First-principles data

Task: estimate the r2SCAN result for Zr3Ni2PdAl3 (space group P-62m).
Answer: B_0 147 GPa

Q: What does r2SCAN give for FeCo3P4 (space group Pm)?
A: The B_0 is 211 GPa.

Task: estimate the r2SCAN result for Fe2Ni6Cu (space group C2/m).
Answer: B_0 204 GPa

Task: estimate the r2SCAN+U result for Cu2NiV3(PO4)6 (space group P1).
Answer: B_0 133 GPa

Q: What does r2SCAN give for Mg2NiPd (space group P4/mmm)?
A: The B_0 is 102 GPa.

Task: estimate the r2SCAN+U result for FeTiAsO6 (space group P-31c).
Answer: B_0 201 GPa

Q: What does r2SCAN give for Ti2FeIr9 (space group P4/mmm)?
A: The B_0 is 316 GPa.

Q: What does r2SCAN give for Co3Al3Si4 (space group Im-3m)?
A: The B_0 is 160 GPa.